r2SCAN predicts that Cs2RbNpO5 (Immm) has a ΔE_f of -2.38 eV atom⁻¹.
r2SCAN gives orthorhombic BaRhPdAl5 (Imm2, orthorhombic) a ΔE_f of -0.67 eV atom⁻¹.
r2SCAN gives Tl2CrNpO8 (Cmmm) a ΔE_f of -1.77 eV atom⁻¹.
r2SCAN predicts that monoclinic Sn15Os3O14 (Cm, monoclinic) has a ΔE_f of -1.25 eV atom⁻¹.
r2SCAN gives orthorhombic BaSrIn (Pnma, orthorhombic) a ΔE_f of -0.41 eV atom⁻¹.
r2SCAN predicts that La2Pd5Au5 (Pmmm) has a ΔE_f of -0.66 eV atom⁻¹.
r2SCAN gives tetragonal Pr5Tl3 (I4/mcm, tetragonal) a ΔE_f of -0.45 eV atom⁻¹.
r2SCAN gives cubic La17Al4V9N33 (F-43m, cubic) a ΔE_f of -1.53 eV atom⁻¹.
r2SCAN gives CaLa2Au (Cmcm) a ΔE_f of -0.42 eV atom⁻¹.
r2SCAN gives Mg3AgGa4 (Immm) a ΔE_f of -0.07 eV atom⁻¹.
r²SCAN+rVV10 predicts that KLi2NpBr6 (R3) has a ΔE_f of -1.83 eV atom⁻¹.
r2SCAN predicts that monoclinic VMnNi4 (C2/m, monoclinic) has a ΔE_f of -0.16 eV atom⁻¹.
r2SCAN gives YCu5Ga2 (Immm) a ΔE_f of -0.22 eV atom⁻¹.
r²SCAN+U predicts that monoclinic Cs2NiCo3F12 (C2/m, monoclinic) has a ΔE_f of -2.48 eV atom⁻¹.
r2SCAN gives Pb2ZrTiO6 (Pm) a ΔE_f of -2.62 eV atom⁻¹.
r²SCAN+rVV10 gives LiBaPaTe3 (P21/m) a ΔE_f of -1.38 eV atom⁻¹.
r2SCAN gives triclinic CuIn2GeO6 (P1, triclinic) a ΔE_f of -1.55 eV atom⁻¹.
r²SCAN+rVV10 predicts that YInSe3 (R3m) has a ΔE_f of -1.41 eV atom⁻¹.
r2SCAN predicts that BaCrS3 (Pnma) has a ΔE_f of -1.45 eV atom⁻¹.
r2SCAN gives monoclinic KLiTiN2 (C2/m, monoclinic) a ΔE_f of -1.05 eV atom⁻¹.
r2SCAN gives monoclinic ordered PtGe0.25Si0.75 (Pm, monoclinic) a ΔE_f of -0.63 eV atom⁻¹.
r2SCAN gives Hf3Zr2Rh2 (C2/m) a ΔE_f of -0.51 eV atom⁻¹.
r²SCAN+rVV10 gives tetragonal ordered Cs1.5K0.5Se (P-4m2, tetragonal) a ΔE_f of -1.27 eV atom⁻¹.
r²SCAN+rVV10 predicts that triclinic HgIn2Te2Se2 (P1, triclinic) has a ΔE_f of -0.47 eV atom⁻¹.
r2SCAN gives cubic PdPtCuAl (F-43m, cubic) a ΔE_f of -0.69 eV atom⁻¹.
r2SCAN gives monoclinic Ba2In2Sn2As (C2/m, monoclinic) a ΔE_f of -0.64 eV atom⁻¹.
r2SCAN predicts that tetragonal Ca2Rh5Ga2Sn (P4/mbm, tetragonal) has a ΔE_f of -0.67 eV atom⁻¹.
r²SCAN+U predicts that monoclinic ferric phosphate (P2_1/c, monoclinic) has a ΔE_f of -2.16 eV atom⁻¹. Measurements on FePO4 (heterosite, Pnma) find a formation enthalpy of -299.6 kcal/mol.
r2SCAN gives trigonal lithium hexafluorostannate (P-31m, trigonal) a ΔE_f of -2.99 eV atom⁻¹.
r2SCAN gives orthorhombic ScIrGa2 (Cmcm, orthorhombic) a ΔE_f of -0.79 eV atom⁻¹.
r²SCAN+rVV10 gives Ba5La3S8 (R-3m) a ΔE_f of -2.42 eV atom⁻¹.
r2SCAN gives monoclinic SbP2O7 (P2_1/c, monoclinic) a ΔE_f of -2.05 eV atom⁻¹.